Q: What does PBEsol give for a (110)-oriented surface of Heusler TiPd2Al (10.9-Å-thick slab)?
A: The work function is 4.34 eV.

Task: estimate the r²SCAN result for the Ga_Co defect (site 5 of 5) in trigonal Ru3Rh2Co5 [No. 156] (doped with 6.67% gallium).
Answer: density of states within about 0.4 eV of the Fermi energy 1.059 states/eV per atom, spin polarization around the Fermi energy -13.02 %, net spin magnetic moment per cell 24.96 Bohr magnetons and largest on-site spin moment 1.997 Bohr magnetons

Q: What does PBEsol give for the (0001) surface of Cu3Si2 [R-3m] (9.8 Å film)?
A: The work function is 5.10 eV.

Task: estimate the PBEsol result for the V_Ge (q = 0) defect (next to 1 C) in monoclinic Ge2Si2C [No. 8] (50-atom cell, chemical potentials of the pure elements).
Answer: defect formation energy 1.92 eV